Computed values

CoFeRu₄Sc₆ in P4/mmm, No. 123, SL with (m, n) = (1, 1) by r²SCAN → spin polarisation near the Fermi level -31.41 %, largest spin moment on one atom 2.460 μB
Pd₃Pt₂Co₂Fe in I4mm, No. 107, SL with (m, n) = (1, 1) by GGA-PBEsol → spin polarisation near the Fermi level -38.13 %
Co₂Ir₂SiGe in P4/nmm, No. 129, SL with (m, n) = (2, 2) by r²SCAN → spin polarisation near the Fermi level -61.50 %, largest spin moment on one atom 1.535 μB
Co₄Ir in I4/m, No. 87 by GGA-PBEsol → spin polarisation near the Fermi level -11.89 %, largest spin moment on one atom 1.222 μB
Sr2Fe2Bi2N in C2/m by MGGAC (remark: not the ground state) → spin polarisation near the Fermi level -4.18 %, largest spin moment on one atom 1.926 μB
Mg₄CdZnTi₂ in P4/mmm, No. 123, SL with (m, n) = (1, 1) by TASK (remark: not the ground state) → spin polarisation near the Fermi level -20.96 %, largest spin moment on one atom 1.521 μB
GaAlFe₄Ti₂ in Pmma, No. 51, SL with (m, n) = (2, 2) by GGA-PBEsol (remark: doubtful) → spin polarisation near the Fermi level -29.27 %
FeMn₂Ge in F4̄3m, No. 216 by optB86b-vdW (remark: doubtful: the average over energy may be far from the value at the Fermi level itself, and can even change the other way) → spin polarisation near the Fermi level 60.51 %
IrCaO₃ in Cmcm, No. 63 by GGA-PBEsol (remark: doubtful) → spin polarisation near the Fermi level -5.39 %
TiHfBr₃Cl₃ in P31m, No. 157, SL with (m, n) = (1, 1) by rev-vdW-DF2 (remark: doubtful: the k-mesh, or the interpolation on it, may be too coarse) → spin polarisation near the Fermi level 49.50 %, largest spin moment on one atom 0.505 μB
Ir₂FeCr in P2/m, No. 10, SL with (m, n) = (2, 2) by GGA-PBEsol → spin polarisation near the Fermi level 10.74 %
GaFe₂Ti in P4/mmm, No. 123 by r2SCAN-L (remark: doubtful) → spin polarisation near the Fermi level -37.76 %
PbTi₃ in Pm3̄n, No. 223 by rMS-RPBEl → spin polarisation near the Fermi level 11.91 %, largest spin moment on one atom 0.452 μB
CrTiLiNaSe₄ in P2, No. 3, SL with (m, n) = (2, 2) by r²SCAN → spin polarisation near the Fermi level 97.16 %, largest spin moment on one atom 3.322 μB
Al₂IrCo in P4/mmm, No. 123, SL with (m, n) = (2, 2) by GGA-PBEsol → spin polarisation near the Fermi level 11.31 %, largest spin moment on one atom 0.255 μB
Ga₂Mn₂Se₅, sheet, two monolayers in the same orientation, selenium above selenium by rVV10 (remark: doubtful) → spin polarisation near the Fermi level -0.36 %